Simulation summary

compound; symmetry; system; functional; remark; result
FeSe4; C2/m, no. 12; on the lattice of RuSe4; optB86b-vdW; doubtful: the average over energy may be far from the value at the Fermi level itself, and can even change the other way; average DOS within approximately ±0.2 eV of the Fermi level 0.300 states/eV per atom
LaRuC2; Cmcm, no. 63; +4.5% shear strain between [001] and [100]; r²SCAN; -; "average DOS within approximately ±0.2 eV of the Fermi level 0.486 states/eV per atom; E(ε) − E(0) 10.22 meV/atom; τ 5.019 GPa"
O (oxygen); I4/mmm, no. 139; at 4 GPa, started as Fmmm; r²SCAN+D3(BJ); doubtful: the cell's symmetry or starting geometry may have kept it from a lower structure; "average DOS within approximately ±0.2 eV of the Fermi level 0.354 states/eV per atom; avg. Fermi velocity vF 6.030 10⁵ m/s; enthalpy with the I4/mmm phase taken as zero 0.000 meV/atom"
Ni3Pb4; C2/m, no. 12; on the lattice of Ni3Sn4; N12; -; average DOS within approximately ±0.2 eV of the Fermi level 0.429 states/eV per atom
Ni2AgSn6; C2/m, no. 12; +0.75% biaxial strain in the (001) plane; GGA-PBEsol; -; "average DOS within approximately ±0.2 eV of the Fermi level 0.438 states/eV per atom; E(ε) − E(0) 0.558 meV/atom; half-trace of the in-plane stress tensor (compression negative) 0.469 GPa"
Mg4PdPt2; R-3m; -; GGA-PBEsol; -; "average DOS within approximately ±0.2 eV of the Fermi level 0.319 states/eV per atom; GH 38.25 GPa; Young's modulus (Voigt–Reuss–Hill average) 101.2 GPa; second-order elastic constant C11 154.0 GPa; second-order elastic constant C12 78.68 GPa; second-order elastic constant C13 63.62 GPa"
L21 Ni2CuSn; -; +1.5% shear strain between [110] and [001]; v2-sregTM; -; "average DOS within approximately ±0.2 eV of the Fermi level 0.537 states/eV per atom; avg. Fermi velocity vF 6.245 10⁵ m/s"
Y4Sb3Te; Pmm2; -; r²SCAN+rVV10; -; average DOS within approximately ±0.2 eV of the Fermi level 0.343 states/eV per atom